Computed values

Q: What does r2SCAN give for an O atom (bonded to 1 In, 1 Ga and 1 Zn; 2.69 Å from the defect) at an O vacancy (charge 0; the missing O was bonded to 1 Ga and 2 Zn; nearest metals Ga at 1.4 Å, Zn at 1.8 Å, Zn at 1.9 Å, Ga at 2.9 Å and Ga at 3.0 Å) in amorphous InGaZnO4 generated with a cooling rate of 3 K/ps (remark: such values missed their lab check; a learned potential made the glass)?
A: The nuclear quadrupole coupling constant C_Q of ¹⁷O is 5.13 MHz and the quadrupolar asymmetry parameter ηQ is 0.37.